GGA-PBEsol run on Ti at the fcc Cu Σ27(115)[11̄0] symmetric tilt grain boundary, one segregated atom for every 1.00 nm² of boundary (remark: the same calculation in r2SCAN missed its lab check) finished: min E_seg vs. substitutional solute in bulk Cu (E_seg < 0: segregation favored) = -0.40 eV